First-principles data

According to r²SCAN, the Pd-In compound Pd5In [R32] (lattice parameters set to Ag5In values) has a D(E) averaged from about 0.2 eV below to about 0.2 eV above E_F of 0.908 states/eV per atom, a Drude plasma energy ħω_p averaged over directions of 4.189 eV, a bare in-plane plasma frequency ω_p,ab of 4.566 eV, a c-axis Drude plasma frequency of 3.309 eV, a (ρλ)_avg over directions of 13.08 10⁻¹⁶ Ω m² and an ab-plane ρ × λ of 10.91 10⁻¹⁶ Ω m².
At the LDA level, Cd3IrAu2 [P4/mmm] shows a D(E) averaged from about 0.2 eV below to about 0.2 eV above E_F of 0.418 states/eV per atom.
According to r²SCAN, the barium zinc silicide BaZnSi3 [I-4m2] (lattice parameters set to BaZnAl3 values) has a D(E) averaged from about 0.2 eV below to about 0.2 eV above E_F of 0.387 states/eV per atom, a Drude plasma energy ħω_p averaged over directions of 4.461 eV, a bare in-plane plasma frequency ω_p,ab of 4.961 eV, a c-axis Drude plasma frequency of 3.239 eV, a (ρλ)_avg over directions of 18.28 10⁻¹⁶ Ω m² and an ab-plane ρ × λ of 15.71 10⁻¹⁶ Ω m².
According to r²SCAN+D3(BJ)-ATM, the cadmium yttrium scandium nitride CdY2ScN [P4/mmm] has a D(E) averaged from about 0.2 eV below to about 0.2 eV above E_F of 0.589 states/eV per atom.
At the OFR2 level, the Zr-Mg-Ga compound ZrMg2Ga [I4/mmm] shows a D(E) averaged from about 0.2 eV below to about 0.2 eV above E_F of 0.951 states/eV per atom and a mean magnitude of the group velocity on the Fermi surface of 3.353 10⁵ m/s.
According to GAM, CuZnSn2Sb4 [I-4] (at 4.5 GPa) has a D(E) averaged from about 0.2 eV below to about 0.2 eV above E_F of 0.389 states/eV per atom.
At the HSEsol level, Au2Ge2BiSb [Pm] (uniaxial strain ∥ [001]: +0.5%) (remark: doubtful: it relaxed to a cell whose proportions differ from the given one's by over 8%) shows a D(E) averaged from about 0.2 eV below to about 0.2 eV above E_F of 0.382 states/eV per atom, a strain energy E_s of 0.087 meV atom⁻¹ and a uniaxial normal stress (compression negative) of 0.307 GPa.
At the HSE06 level, AlB2-type magnesium diboride [P6/mmm] (applied [1-100]–[11-20] shear of +1.5%) shows a D(E) averaged from about 0.2 eV below to about 0.2 eV above E_F of 0.187 states/eV per atom, a mean magnitude of the group velocity on the Fermi surface of 9.463 10⁵ m/s, a strain energy E_s of 0.370 meV atom⁻¹ and a shearing stress of 2.370 GPa.
At the rSCAN level, elemental ruthenium (uniaxial strain ∥ [11-20]: -1.5%) shows a D(E) averaged from about 0.2 eV below to about 0.2 eV above E_F of 0.766 states/eV per atom and a mean magnitude of the group velocity on the Fermi surface of 6.838 10⁵ m/s.
According to HSE06, the Ni-Rh compound NiRh2 [I4/mmm] (lattice parameters set to IrRh2 values) has a D(E) averaged from about 0.2 eV below to about 0.2 eV above E_F of 0.518 states/eV per atom, a spin polarization near the Fermi level of -47.27 % and a largest local magnetic moment (spin contribution) of 1.242 μ_B.
At the vdW-DF3-opt2 level, BaTiAs2 [P63/mmc] (+3.6% biaxial strain in the (0001) plane) (remark: doubtful) shows a D(E) averaged from about 0.2 eV below to about 0.2 eV above E_F of 0.346 states/eV per atom.
At the GGA-PBEsol level, the Sc-Ir-Ag compound Sc3Ir2Ag [Cmmm] shows a D(E) averaged from about 0.2 eV below to about 0.2 eV above E_F of 0.521 states/eV per atom, a modulus of rigidity (Hill average) of 54.35 GPa, a VRH Young's modulus of 145.1 GPa, a Drude plasma energy ħω_p averaged over directions of 4.949 eV, a (ρλ)_avg over directions of 11.59 10⁻¹⁶ Ω m² and a ν_VRH of 0.335.